Simulation summary

Co2ZrLuSi2 in P2_1/m, (20-1)-oriented surface, no spin / DFT (PBEsol) / work function 3.8 eV
RhNi4 in I4/m, (110)-oriented surface / r2SCAN meta-GGA / work function 4.4 eV